Ru(EtCp)2 adsorbed on bare cubic TaN(100), distorted, associative (non-dissociative) adsorption at 0.65 nm⁻² by r2SCAN+rVV10 (remark: the thin slab distorts; the surface is metastable, as it has a lower form) → shortest H_ads–Ta_surf bond distance 2.38 Å, largest C-H bond length change upon adsorption 0.015 Å, largest C-C bond length change upon adsorption 0.010 Å